Crystal & Symmetry & Case & Method & Remark & Result & experimental value \\
\hline
TiAl3-type TaNi$_{3}$ (100) surface & - & 7.2 Å thick & SevenNet-l3i5 (machine-learned potential) & - & surface energy per unit area 2.0 J/m2 & - \\
ordered Ge$_{0.5}$Si$_{0.5}$C & Ama2, orthorhombic & - & DFT (r2SCAN) & - & V/N 14 Å³/atom & - \\
Ba$_{2}$Sr$_{2}$P$_{2}$O (100) surface & I4/mmm, tetragonal & 4.8 Å thick & r2SCAN+D4 & - & theoretical E$_{g}$ 0.9 eV & - \\
AuSn & Pnma, orthorhombic & - & DFT (r2SCAN) & - & a 8.604 Å; b-axis lattice constant 3.656 Å; unit-cell edge length c 5.596 Å; ρ 11.91 g cm⁻³; average nearest-neighbor distance 2.812 Å; minimum nearest-neighbour distance 2.812 Å & AuSn (NiAs type, P63/mmc): density = 11.6 g/cm³ \\
Li12As2BiP & Imm2 & - & B1WC & doubtful: it includes the strain energy of another functional's geometry & ΔE$_{mix}$ vs. P$\bar{6}$m2 Li$_{6}$AsBi and P$\bar{6}$m2 Li$_{6}$AsP 4.840 meV atom⁻¹ & - \\
In$_{6}$TeS$_{2}$Se$_{3}$ & P3m1, trigonal & - & N12 & doubtful: it includes the strain energy of another functional's geometry & formation energy from the elements -0.4 eV per atom & - \\
IrNiCu$_{2}$ (110) surface & P4mm, tetragonal & 9.2 Å thick & DFT (LDA) & doubtful: it includes the strain energy of another functional's geometry & surface energy per unit area 2.6 J/m2 & - \\
Sc5In3N8 & P4mm & Pb substituting for In (site 2 of 3), 8.33% Pb & DFT (PBEsol) & doubtful & total magnetic moment per cell 0.252 μB; maximum local spin moment 0.024 μB & - \\